[r²SCAN+rVV10] SnSSe(Se-Sn-S)/PtSe₂ in AbC AbC stacking, SnSSe on top and its atoms listed from the bottom, stacking listed bottom to top, anions in uppercase, layers strained to a common in-plane lattice constant (remark: not checked against measurements): perpendicular distance between facing atomic planes of neighbouring layers = 3.071 Å, change in electrostatic potential from the bottom vacuum to the top vacuum = -154.4 mV, rigid-layer shear mode frequency = 15.8 cm⁻¹, rigid-layer breathing mode frequency = 25.4 cm⁻¹, electron transfer from the bottom layer to the top layer = -3.87 ×10¹² cm⁻²
[rev-vdW-DF2] parallel CdI₂-type ZnBr₂-on-PtSe₂ bilayer in AbC AbC registry, stacking listed bottom to top, anions in uppercase, layers strained to a common in-plane lattice constant (remark: not checked against measurements; sensitive to the choice of valence shells): perpendicular distance between facing atomic planes of neighbouring layers = 3.127 Å